Computed values

## tetragonal Al$_{2}$ZnSiN$_{4}$ (space group I$\bar{4}$2m, No. 121)
G0W0+BSE results
n$_{BSE}$(589 nm): 2.135

## orthorhombic Au$_{4}$PtBa (space group Cmmm, No. 65)
hybrid DFT (HSE06) results
longitudinal sound velocity v$_{l}$ (polycrystalline): 3.257 km/s
transverse sound velocity v$_{t}$ of the polycrystalline aggregate: 1.629 km/s
elastic Debye temperature θ$_{D}$: 195.4 K

## NbW3 (space group P4/mmm)
hybrid DFT (HSE06) results
density of states within about 0.2 eV of the Fermi energy: 0.309 states/eV per atom
mean Fermi speed: 8.688 10⁵ m/s
Hill-averaged shear modulus G$_{H}$: 129.6 GPa
Young's modulus (Voigt–Reuss–Hill average): 338.4 GPa
stiffness matrix element C11: 505.1 GPa
stiffness matrix element C12: 185.7 GPa

## monoclinic ThCdNa$_{2}$Te$_{4}$ (space group P2/m, No. 10)
PET-MAD-S 1.6 (machine-learned potential) results
volume: 32 Å³/atom